Crystal & Case & Theory & Remark & Result \\
\hline
otherwise bare Ge(001)-(2×1) & reaction Si2H5* → SiH2* + SiH3* (decomposition of an adsorbed fragment; the group's SiH3 moves to a surface Ge atom that is bonded to its site, and its Si atom bonds to a surface Ge atom that is bonded to its site) at neighbouring atoms of two dimers in one row (Ge-Si2H5 and Ge-H), 2.56 nm² simulation cell & RPBE//r2SCAN+rVV10 & r2SCAN+rVV10 missed its lab check on barriers; a state with two lone dangling bonds may have a lower, spin-polarized form & activation barrier 0.62 eV; reverse activation barrier E$_{a}$(rev) 0.37 eV \\
α-quartz SiO$_{2}$(0001) with a geminal silanol density of 9.7 × 10^14 OH/cm² & etch step (*O)2Si(OH)2 + HF(g) + NH3(g) → (*O)SiF(OH)2 + *OH + NH3(g) (HF breaking the Si-O back bond, with NH3 as the proton's relay), in-plane supercell area: 1.44 nm2 & rev-vdW-DF2//r2SCAN+rVV10 & r2SCAN+rVV10 missed its lab check on barriers; a lower path may exist & forward activation barrier starting from the adsorbed reactant 1.56 eV \\